Relaxed structures from a DFT study of these cases:
- atomic F on the Ru(10-10) surface; 1.4 F atoms/nm²
- subsurface interstitial F under the Ru(10-10) surface; 1.4 F atoms/nm²
- inward diffusion of F at the Ru(10-10) surface; 1.4 F atoms/nm²
- outward diffusion of F at the Ru(10-10) surface; 1.4 F atoms/nm²
- the transition state for diffusion of F into the Ru(10-10) surface; 1.4 F atoms/nm²

They can include metastable forms, forms that only their symmetry keeps from distorting, and reference structures, such as a clean host or a free molecule. Many lattices were held, and may come from another functional. Learned potentials proposed many of the starting structures, and made any amorphous part.

A slab (1 F and 60 Ru atoms), relaxed in rev-vdW-DF2 with the first 18 atoms held:
61
Lattice="8.127 0 0 0 8.5463 0 0 0 23.7" pbc="T T F"
Ru 1.355 1.068 5.5
Ru 4.064 1.068 5.5
Ru 6.772 1.068 5.5
Ru 1.355 5.341 5.5
Ru 4.064 5.341 5.5
Ru 6.772 5.341 5.5
Ru 0 3.205 6.282
Ru 2.709 3.205 6.282
Ru 5.418 3.205 6.282
Ru 0 7.478 6.282
Ru 2.709 7.478 6.282
Ru 5.418 7.478 6.282
Ru 0 1.068 7.846
Ru 2.709 1.068 7.846
Ru 5.418 1.068 7.846
Ru 0 5.341 7.846
Ru 2.709 5.341 7.846
Ru 5.418 5.341 7.846
Ru 1.354 3.205 8.596
Ru 4.064 3.205 8.596
Ru 6.772 3.205 8.596
Ru 1.354 7.478 8.596
Ru 4.063 7.478 8.598
Ru 6.773 7.478 8.598
Ru 1.354 1.068 10.18
Ru 4.061 1.067 10.178
Ru 6.774 1.068 10.178
Ru 1.354 5.341 10.18
Ru 4.061 5.342 10.178
Ru 6.774 5.342 10.178
Ru 5.418 3.204 10.949
Ru 5.417 7.478 10.94
Ru 2.71 3.205 10.954
Ru 8.126 3.205 10.954
Ru -0.001 7.478 10.962
Ru 2.709 7.478 10.962
Ru 0 1.061 12.543
Ru 2.709 1.061 12.543
Ru 5.418 1.066 12.54
Ru 0 5.348 12.543
Ru 2.71 5.348 12.543
Ru 5.418 5.342 12.54
Ru 1.355 3.205 13.299
Ru 4.067 3.204 13.307
Ru 6.769 3.205 13.307
Ru 1.354 7.478 13.32
Ru 4.07 7.477 13.311
Ru 6.765 7.477 13.31
Ru 1.354 1.084 14.84
Ru 1.354 5.324 14.84
Ru 4.059 1.05 14.859
Ru 6.777 1.049 14.859
Ru 4.059 5.359 14.859
Ru 6.776 5.359 14.859
Ru 2.714 3.204 15.529
Ru 5.418 3.204 15.533
Ru 8.121 3.204 15.529
Ru 0.008 7.477 15.613
Ru 2.7 7.478 15.614
Ru 5.417 7.477 15.565
F 1.354 7.474 17.25

A slab (1 F and 60 Ru atoms), relaxed in rev-vdW-DF2 with the first 18 atoms held:
61
Lattice="8.127 0 0 0 8.5463 0 0 0 23.7" pbc="T T F"
Ru 1.355 1.068 5.5
Ru 4.064 1.068 5.5
Ru 6.772 1.068 5.5
Ru 1.355 5.341 5.5
Ru 4.064 5.341 5.5
Ru 6.772 5.341 5.5
Ru 0 3.205 6.282
Ru 2.709 3.205 6.282
Ru 5.418 3.205 6.282
Ru 0 7.478 6.282
Ru 2.709 7.478 6.282
Ru 5.418 7.478 6.282
Ru 0 1.068 7.846
Ru 2.709 1.068 7.846
Ru 5.418 1.068 7.846
Ru 0 5.341 7.846
Ru 2.709 5.341 7.846
Ru 5.418 5.341 7.846
Ru 1.354 3.205 8.596
Ru 4.063 3.205 8.601
Ru 6.773 3.205 8.596
Ru 1.355 7.478 8.595
Ru 4.064 7.478 8.598
Ru 6.772 7.478 8.595
Ru 1.354 1.068 10.179
Ru 4.064 1.07 10.18
Ru 6.773 1.068 10.179
Ru 1.354 5.342 10.179
Ru 4.064 5.34 10.18
Ru 6.773 5.342 10.179
Ru 2.711 3.205 10.95
Ru 5.417 3.205 10.95
Ru 0 3.205 10.961
Ru 0 7.478 10.955
Ru 2.709 7.478 10.951
Ru 5.418 7.478 10.951
Ru 0 1.074 12.544
Ru 2.705 1.072 12.541
Ru 5.422 1.072 12.541
Ru 0 5.335 12.544
Ru 2.705 5.337 12.541
Ru 5.422 5.337 12.541
Ru 1.348 3.204 13.312
Ru 4.064 3.204 13.321
Ru 6.779 3.204 13.312
Ru 1.353 7.478 13.305
Ru 4.063 7.478 13.3
Ru 6.773 7.478 13.305
Ru 1.351 1.083 14.851
Ru 4.063 1.06 14.858
Ru 6.775 1.083 14.851
Ru 1.352 5.326 14.851
Ru 4.063 5.349 14.858
Ru 6.775 5.326 14.851
Ru 0 7.478 15.526
Ru 2.705 7.478 15.538
Ru 5.421 7.478 15.538
Ru 2.743 3.205 15.551
Ru 5.383 3.205 15.551
Ru 0 3.204 15.662
F 0 3.207 17.571

A slab (1 F and 60 Ru atoms), relaxed in rev-vdW-DF2 with the first 18 atoms held:
61
Lattice="8.127 0 0 0 8.5463 0 0 0 23.7" pbc="T T F"
Ru 1.355 1.068 5.5
Ru 4.064 1.068 5.5
Ru 6.772 1.068 5.5
Ru 1.355 5.341 5.5
Ru 4.064 5.341 5.5
Ru 6.772 5.341 5.5
Ru 0 3.205 6.282
Ru 2.709 3.205 6.282
Ru 5.418 3.205 6.282
Ru 0 7.478 6.282
Ru 2.709 7.478 6.282
Ru 5.418 7.478 6.282
Ru 0 1.068 7.846
Ru 2.709 1.068 7.846
Ru 5.418 1.068 7.846
Ru 0 5.341 7.846
Ru 2.709 5.341 7.846
Ru 5.418 5.341 7.846
Ru 1.35 3.203 8.625
Ru 4.063 3.22 8.596
Ru 6.777 3.203 8.625
Ru 4.063 7.43 8.56
Ru 1.347 7.475 8.621
Ru 6.78 7.475 8.621
Ru 4.063 0.957 9.933
Ru 1.351 1.064 10.232
Ru 6.775 1.064 10.232
Ru 1.348 5.367 10.208
Ru 4.063 5.369 10.197
Ru 6.779 5.367 10.208
Ru 2.644 3.329 10.949
Ru 5.483 3.329 10.948
Ru 0 3.198 10.982
Ru 0 7.474 11.001
Ru 2.701 7.495 11.014
Ru 5.425 7.494 11.014
F 4.064 1.681 11.781
Ru 0 1.087 12.632
Ru 0 5.327 12.588
Ru 2.702 5.346 12.61
Ru 5.425 5.346 12.61
Ru 2.5 0.948 12.807
Ru 5.627 0.949 12.807
Ru 1.362 3.214 13.381
Ru 6.766 3.214 13.381
Ru 1.325 7.402 13.41
Ru 6.803 7.402 13.41
Ru 4.064 7.467 13.404
Ru 4.064 3.331 13.501
Ru 1.335 1.057 15.002
Ru 4.064 1.058 14.979
Ru 6.793 1.057 15.002
Ru 1.354 5.326 14.957
Ru 6.772 5.326 14.957
Ru 4.064 5.385 14.963
Ru 0 3.231 15.639
Ru 2.697 3.182 15.653
Ru 5.43 3.182 15.654
Ru 0 7.435 15.673
Ru 2.706 7.451 15.664
Ru 5.42 7.451 15.664

A slab (1 F and 60 Ru atoms), relaxed in rev-vdW-DF2 with the first 18 atoms held:
61
Lattice="8.127 0 0 0 8.5463 0 0 0 23.7" pbc="T T F"
Ru 1.355 1.068 5.5
Ru 4.064 1.068 5.5
Ru 6.772 1.068 5.5
Ru 1.355 5.341 5.5
Ru 4.064 5.341 5.5
Ru 6.772 5.341 5.5
Ru 0 3.205 6.282
Ru 2.709 3.205 6.282
Ru 5.418 3.205 6.282
Ru 0 7.478 6.282
Ru 2.709 7.478 6.282
Ru 5.418 7.478 6.282
Ru 0 1.068 7.846
Ru 2.709 1.068 7.846
Ru 5.418 1.068 7.846
Ru 0 5.341 7.846
Ru 2.709 5.341 7.846
Ru 5.418 5.341 7.846
Ru 1.36 3.22 8.555
Ru 4.063 3.223 8.622
Ru 6.767 3.221 8.555
Ru 1.354 7.462 8.628
Ru 4.064 7.472 8.626
Ru 6.773 7.462 8.628
Ru 1.55 1.202 10.089
Ru 6.577 1.202 10.089
Ru 4.063 1.056 10.248
Ru 1.42 5.236 10.171
Ru 6.707 5.236 10.171
Ru 4.064 5.34 10.217
Ru 0 3.189 11.025
Ru 2.743 3.222 11.043
Ru 5.384 3.222 11.043
Ru 0 7.033 10.996
Ru 2.705 7.454 10.98
Ru 5.423 7.454 10.98
F 0 0.424 11.064
Ru 2.676 1.061 12.597
Ru 5.451 1.061 12.597
Ru 2.711 5.344 12.605
Ru 5.415 5.344 12.605
Ru 0 5.248 12.7
Ru 0 1.183 12.929
Ru 1.402 3.23 13.443
Ru 4.063 3.206 13.382
Ru 6.725 3.23 13.443
Ru 1.338 7.46 13.38
Ru 4.063 7.491 13.359
Ru 6.788 7.46 13.38
Ru 4.064 5.344 14.933
Ru 1.379 1.083 15.017
Ru 4.064 1.08 14.957
Ru 6.749 1.083 15.017
Ru 1.365 5.346 14.962
Ru 6.763 5.345 14.962
Ru 0 7.469 15.624
Ru 2.729 7.48 15.603
Ru 5.398 7.48 15.603
Ru 0 3.236 15.679
Ru 2.727 3.218 15.668
Ru 5.399 3.218 15.668

A slab (1 F and 60 Ru atoms), relaxed in rev-vdW-DF2 with the first 18 atoms held:
61
Lattice="8.127 0 0 0 8.5463 0 0 0 23.7" pbc="T T F"
Ru 1.355 1.068 5.5
Ru 4.064 1.068 5.5
Ru 6.772 1.068 5.5
Ru 1.355 5.341 5.5
Ru 4.064 5.341 5.5
Ru 6.772 5.341 5.5
Ru 0 3.205 6.282
Ru 2.709 3.205 6.282
Ru 5.418 3.205 6.282
Ru 0 7.478 6.282
Ru 2.709 7.478 6.282
Ru 5.418 7.478 6.282
Ru 0 1.068 7.846
Ru 2.709 1.068 7.846
Ru 5.418 1.068 7.846
Ru 0 5.341 7.846
Ru 2.709 5.341 7.846
Ru 5.418 5.341 7.846
Ru 1.347 3.204 8.595
Ru 4.071 3.204 8.595
Ru 6.772 3.206 8.615
Ru 1.328 7.474 8.58
Ru 4.091 7.474 8.58
Ru 6.773 7.471 8.611
Ru 1.309 1.087 10.165
Ru 4.109 1.087 10.165
Ru 6.773 1.064 10.211
Ru 1.36 5.311 10.198
Ru 4.058 5.31 10.198
Ru 6.773 5.335 10.215
Ru 2.709 7.594 10.684
Ru 2.709 3.115 10.904
Ru 5.426 3.2 10.991
Ru 8.12 3.2 10.991
Ru 0.013 7.458 11.011
Ru 5.405 7.458 11.011
F 2.71 6.857 12.512
Ru 2.709 1.045 12.585
Ru 5.449 1.074 12.569
Ru 8.097 1.074 12.569
Ru 2.709 4.906 12.591
Ru 0.012 5.313 12.605
Ru 5.406 5.313 12.605
Ru 6.773 7.461 13.341
Ru 1.286 3.089 13.413
Ru 4.133 3.089 13.413
Ru 6.773 3.19 13.363
Ru 1.153 7.59 13.541
Ru 4.265 7.591 13.542
Ru 1.361 5.314 14.902
Ru 4.058 5.314 14.901
Ru 6.773 5.334 14.936
Ru 1.359 1.089 15.028
Ru 4.06 1.089 15.028
Ru 6.773 1.07 14.956
Ru 2.709 3.19 15.632
Ru 5.432 3.212 15.638
Ru 8.114 3.212 15.638
Ru 2.709 7.445 15.643
Ru 5.439 7.482 15.693
Ru 8.107 7.482 15.693

A slab (1 F and 60 Ru atoms), relaxed in rev-vdW-DF2 with the first 18 atoms held:
61
Lattice="8.127 0 0 0 8.5463 0 0 0 23.7" pbc="T T F"
Ru 1.355 1.068 5.5
Ru 4.064 1.068 5.5
Ru 6.772 1.068 5.5
Ru 1.355 5.341 5.5
Ru 4.064 5.341 5.5
Ru 6.772 5.341 5.5
Ru 0 3.205 6.282
Ru 2.709 3.205 6.282
Ru 5.418 3.205 6.282
Ru 0 7.478 6.282
Ru 2.709 7.478 6.282
Ru 5.418 7.478 6.282
Ru 0 1.068 7.846
Ru 2.709 1.068 7.846
Ru 5.418 1.068 7.846
Ru 0 5.341 7.846
Ru 2.709 5.341 7.846
Ru 5.418 5.341 7.846
Ru 1.362 3.207 8.606
Ru 4.055 3.207 8.606
Ru 6.772 3.203 8.577
Ru 1.359 7.479 8.597
Ru 4.059 7.479 8.597
Ru 6.772 7.492 8.601
Ru 6.772 5.4 10.133
Ru 1.366 1.027 10.194
Ru 4.052 1.027 10.194
Ru 6.773 1.072 10.197
Ru 1.367 5.365 10.191
Ru 4.051 5.365 10.191
Ru 0.178 3.147 10.86
Ru 5.24 3.147 10.86
Ru 2.709 3.211 10.974
Ru 0.002 7.485 10.975
Ru 2.709 7.478 10.996
Ru 5.416 7.485 10.975
F 6.772 3.742 12.05
Ru 0.005 1.068 12.6
Ru 2.709 1.063 12.599
Ru 5.413 1.068 12.6
Ru 2.709 5.326 12.595
Ru 0.077 5.459 12.614
Ru 5.341 5.459 12.614
Ru 1.329 3.187 13.392
Ru 4.088 3.187 13.392
Ru 1.358 7.499 13.365
Ru 4.06 7.499 13.365
Ru 6.772 7.472 13.37
Ru 6.772 2.954 13.856
Ru 1.35 1.052 14.947
Ru 4.068 1.052 14.947
Ru 1.363 5.318 14.92
Ru 4.055 5.318 14.919
Ru 6.773 5.308 14.899
Ru 6.772 0.864 15.066
Ru 2.709 3.159 15.63
Ru 0.044 7.417 15.64
Ru 5.375 7.417 15.64
Ru 2.71 7.468 15.611
Ru 0.1 3.241 15.775
Ru 5.317 3.242 15.775

A slab (1 F and 60 Ru atoms), relaxed in rev-vdW-DF2 with the first 18 atoms held:
61
Lattice="8.127 0 0 0 8.5463 0 0 0 23.7" pbc="T T F"
Ru 1.355 1.068 5.5
Ru 4.064 1.068 5.5
Ru 6.772 1.068 5.5
Ru 1.355 5.341 5.5
Ru 4.064 5.341 5.5
Ru 6.772 5.341 5.5
Ru 0 3.205 6.282
Ru 2.709 3.205 6.282
Ru 5.418 3.205 6.282
Ru 0 7.478 6.282
Ru 2.709 7.478 6.282
Ru 5.418 7.478 6.282
Ru 0 1.068 7.846
Ru 2.709 1.068 7.846
Ru 5.418 1.068 7.846
Ru 0 5.341 7.846
Ru 2.709 5.341 7.846
Ru 5.418 5.341 7.846
Ru 1.357 3.208 8.598
Ru 4.061 3.207 8.599
Ru 6.772 3.204 8.594
Ru 1.357 7.475 8.598
Ru 4.061 7.476 8.599
Ru 6.772 7.478 8.593
Ru 1.354 1.068 10.179
Ru 4.059 1.068 10.185
Ru 6.771 1.068 10.178
Ru 1.345 5.341 10.201
Ru 4.079 5.341 10.2
Ru 6.775 5.341 10.176
Ru 2.708 3.201 10.949
Ru 5.42 3.199 10.942
Ru 8.124 3.199 10.941
Ru 2.708 7.481 10.949
Ru 5.42 7.483 10.942
Ru 8.124 7.483 10.942
Ru 2.704 1.068 12.544
Ru 0.016 5.341 12.526
Ru 2.718 5.341 12.548
Ru 5.419 5.341 12.525
Ru 5.42 1.068 12.552
Ru 8.115 1.068 12.553
Ru 1.352 3.192 13.3
Ru 4.061 3.198 13.302
Ru 6.778 3.233 13.309
Ru 6.778 7.448 13.308
Ru 1.351 7.49 13.3
Ru 4.061 7.483 13.301
Ru 6.79 1.067 14.84
Ru 1.422 5.341 14.833
Ru 1.321 1.067 14.891
Ru 4.04 1.068 14.871
Ru 4.128 5.341 14.87
Ru 2.695 3.189 15.541
Ru 5.455 3.191 15.488
Ru 8.076 3.342 15.487
Ru 8.075 7.338 15.486
Ru 2.694 7.493 15.541
Ru 5.455 7.489 15.488
Ru 6.483 5.34 16.34
F 6.452 5.342 18.198

A slab (1 F and 60 Ru atoms), relaxed in rev-vdW-DF2 with the first 18 atoms held:
61
Lattice="8.127 0 0 0 8.5463 0 0 0 23.7" pbc="T T F"
Ru 1.355 1.068 5.5
Ru 4.064 1.068 5.5
Ru 6.772 1.068 5.5
Ru 1.355 5.341 5.5
Ru 4.064 5.341 5.5
Ru 6.772 5.341 5.5
Ru 0 3.205 6.282
Ru 2.709 3.205 6.282
Ru 5.418 3.205 6.282
Ru 0 7.478 6.282
Ru 2.709 7.478 6.282
Ru 5.418 7.478 6.282
Ru 0 1.068 7.846
Ru 2.709 1.068 7.846
Ru 5.418 1.068 7.846
Ru 0 5.341 7.846
Ru 2.709 5.341 7.846
Ru 5.418 5.341 7.846
Ru 1.354 3.206 8.593
Ru 4.064 3.205 8.593
Ru 6.772 3.208 8.602
Ru 1.341 7.476 8.629
Ru 4.077 7.476 8.629
Ru 6.772 7.48 8.583
Ru 1.36 1.073 10.164
Ru 4.059 1.073 10.164
Ru 6.773 1.067 10.194
Ru 1.364 5.331 10.176
Ru 4.055 5.331 10.176
Ru 6.773 5.354 10.195
Ru 2.709 3.203 10.95
Ru 5.42 3.211 10.944
Ru 8.125 3.212 10.944
Ru 0.05 7.471 10.948
Ru 5.369 7.471 10.949
Ru 2.709 7.475 10.957
Ru 0.054 1.122 12.495
Ru 5.363 1.122 12.495
Ru 2.709 5.323 12.537
Ru 2.709 1.053 12.55
Ru 0.008 5.295 12.583
Ru 5.41 5.295 12.583
F 6.772 7.316 12.721
Ru 1.358 3.206 13.305
Ru 4.059 3.205 13.305
Ru 6.772 3.154 13.342
Ru 1.413 7.46 13.347
Ru 4.005 7.46 13.346
Ru 6.772 0.589 14.517
Ru 6.773 5.353 14.821
Ru 1.323 1.03 14.864
Ru 4.095 1.03 14.864
Ru 1.358 5.31 14.888
Ru 4.061 5.31 14.888
Ru 2.709 3.146 15.536
Ru 0.005 3.153 15.554
Ru 5.414 3.151 15.554
Ru 0.011 7.384 15.622
Ru 2.71 7.447 15.602
Ru 5.407 7.383 15.622
Ru 6.774 1.482 16.725

A slab (1 F and 60 Ru atoms), relaxed in rev-vdW-DF2 with the first 18 atoms held:
61
Lattice="8.127 0 0 0 8.5463 0 0 0 23.7" pbc="T T F"
Ru 1.355 1.068 5.5
Ru 4.064 1.068 5.5
Ru 6.772 1.068 5.5
Ru 1.355 5.341 5.5
Ru 4.064 5.341 5.5
Ru 6.772 5.341 5.5
Ru 0 3.205 6.282
Ru 2.709 3.205 6.282
Ru 5.418 3.205 6.282
Ru 0 7.478 6.282
Ru 2.709 7.478 6.282
Ru 5.418 7.478 6.282
Ru 0 1.068 7.846
Ru 2.709 1.068 7.846
Ru 5.418 1.068 7.846
Ru 0 5.341 7.846
Ru 2.709 5.341 7.846
Ru 5.418 5.341 7.846
Ru 1.358 3.207 8.601
Ru 4.06 3.207 8.6
Ru 6.773 3.203 8.597
Ru 1.358 7.476 8.601
Ru 4.06 7.476 8.601
Ru 6.772 7.479 8.597
Ru 1.359 1.069 10.185
Ru 4.06 1.07 10.185
Ru 6.773 1.068 10.18
Ru 1.339 5.342 10.195
Ru 4.079 5.341 10.195
Ru 6.772 5.343 10.182
Ru 0.001 3.193 10.947
Ru 5.417 3.193 10.947
Ru 0.001 7.493 10.947
Ru 5.417 7.493 10.946
Ru 2.709 3.198 10.959
Ru 2.709 7.486 10.959
Ru 0.062 5.343 12.461
Ru 5.355 5.343 12.461
Ru 2.709 1.07 12.553
Ru 5.423 1.07 12.562
Ru 8.122 1.07 12.562
Ru 2.709 5.343 12.566
Ru 1.352 3.2 13.33
Ru 4.066 3.2 13.33
Ru 6.773 3.175 13.321
Ru 1.351 7.487 13.329
Ru 4.066 7.487 13.329
Ru 6.772 7.511 13.322
F 6.772 5.344 14.263
Ru 1.362 1.071 14.912
Ru 4.056 1.07 14.912
Ru 6.773 1.071 14.865
Ru 1.405 5.345 14.888
Ru 4.012 5.345 14.888
Ru 0.006 3.209 15.56
Ru 2.709 3.181 15.57
Ru 5.413 3.208 15.56
Ru 0.006 7.48 15.56
Ru 2.709 7.508 15.57
Ru 5.412 7.479 15.56
Ru 6.774 5.348 16.27
